Q: What does HISS give for trigonal SrRh2S6 [P-31m]?
A: The average volume per atom is 19.7 A^3/atom.

Task: estimate the rVV10 result for monoclinic VSnPtSe6 [Cm] (AFM, alternating (001) planes).
Answer: average volume per atom 23.4 A^3/atom

Q: What does hybrid DFT (HSE06) give for hexagonal NbFeAs [P-62m] (remark: not the ground state; doubtful: it relaxed to a cell whose proportions differ from the given one's by over 8%)?
A: The average volume per atom is 14.6 A^3/atom.

Q: What does WC give for cubic MoMnIrGe [F-43m] (remark: doubtful)?
A: The density of electronic states g(E) within roughly 0.2 eV on either side of the Fermi level is 0.327 states/eV per atom, the average Fermi velocity is 3.440 10⁵ m/s, the spin polarization ratio near the Fermi energy is 45.83 % and the maximum spin magnetic moment on a single atom is 2.608 Bohr magnetons.

Task: estimate the DFT (r2SCAN) result for tetragonal Ga2S2Te [I41md] (under biaxial strain of -3% in the (110) plane).
Answer: direction-averaged hole mass mh (harmonic mean) 0.539 m_e

Q: What does DFT-PBEsol give for CsAuZnSe2 [Cmme] (remark: without LO-TO splitting)?
A: The ω_max(Γ) is 230 cm⁻¹.

Task: estimate the DFT-PBEsol result for Cr2Pd3Pt5 [Pm] (spins alternating (001) planes).
Answer: average volume per atom 14.4 A^3/atom

Q: What does DFT (LDA) give for monoclinic NO2 [P21/c] (remark: doubtful)?
A: The direction-averaged hole mass mh (harmonic mean) is 1.250 m_e.

Task: estimate the mBJ result for monoclinic Y4Ta3NbO16 [C2].
Answer: direction-averaged hole mass mh (harmonic mean) 2.250 m_e

Task: estimate the SevenNet-0 (machine-learned potential) result for orthorhombic Ba2Fe3O5 [Immm].
Answer: bulk modulus 94 GPa

Task: estimate the rev-vdW-DF2 result for monoclinic Pb2ZnO2Cl2 [C2/m].
Answer: calculated electronic band gap 2.49 eV

Q: What does MACE-MPA-0 (machine-learned potential) give for rhombohedral Pr2PdZnO6 [R-3] (remark: without LO-TO splitting)?
A: The ω_max(Γ) is 573 cm⁻¹.

Task: estimate the PET-OMat-S (machine-learned potential) result for tetragonal SrMnZnP [P4/nmm].
Answer: min. optical phonon freq. at Γ (imag. as negative) 34.99 cm⁻¹

Task: estimate the DFT (r2SCAN) result for trigonal KAcFeH6 [P3m1].
Answer: polycrystalline shear modulus in the Voigt-Reuss-Hill approximation 26.03 GPa, polycrystalline Young's modulus (Hill) 63.88 GPa, elastic constant C11 122.5 GPa, elastic constant C12 33.68 GPa and elastic constant C13 11.12 GPa

Q: What does r2SCAN+rVV10 give for WOCl2 [C2/m] (at 3 GPa)?
A: The average volume per atom is 17.6 A^3/atom.

Q: What does DFT (r2SCAN) give for tetragonal Mn2GeSe4 [I-42m] (remark: doubtful: it relaxed to a cell whose proportions differ from the given one's by over 8%)?
A: The electron effective mass m* is 0.89 m_e.

Q: What does DFT (r2SCAN) give for AlAuB4 [P6/mmm]?
A: The mass per unit volume is 7.745 g/cm3, the ⟨dNN⟩ is 2.006 angstrom, the lattice parameter a is 3.030 angstrom, the lattice parameter c is 7.203 angstrom and the average Al-site bond length (12 nearest neighbors) is 2.316 angstrom.

Task: estimate the HISS result for orthorhombic Ti2N2S [Cmc21].
Answer: calculated Eg (direct) 2.570 eV

Q: What does AM05 give for orthorhombic TiRuSi [Pnma] (-2% uniaxial strain parallel to [010]) (remark: doubtful: the average over energy may be far from the value at the Fermi level itself, and can even change the other way)?
A: The density of electronic states g(E) within roughly 0.4 eV on either side of the Fermi level is 0.632 states/eV per atom.

Task: estimate the PET-OMAD-S (machine-learned potential) result for monoclinic PbN3Br [P21/m] (remark: without LO-TO splitting).
Answer: ω_max(Γ) 2088 cm⁻¹

Q: What does DFT (LDA) give for orthorhombic Ag7Al [Fmmm]?
A: The density of electronic states g(E) within roughly 0.2 eV on either side of the Fermi level is 0.288 states/eV per atom.

Q: What does HISS give for 2H-SrNiO3 (-3% uniaxial strain parallel to [1-100]) (remark: doubtful)?
A: The direction-averaged hole mass mh (harmonic mean) is 1.603 m_e.

Task: estimate the DFT (r2SCAN) result for orthorhombic Sr2CaBi2 [Cmc21] (under biaxial strain of +1% in the (001) plane) (remark: doubtful: it relaxed to a cell whose proportions differ from the given one's by over 8%).
Answer: strain energy 0.972 meV/atom and ⟨σ∥⟩ (tension positive) 0.387 GPa

Task: estimate the r2SCAN+D3(BJ) result for orthorhombic CTe2 [Pbcn] (1 GPa) (remark: without LO-TO splitting).
Answer: ω_max(Γ) 1128 cm⁻¹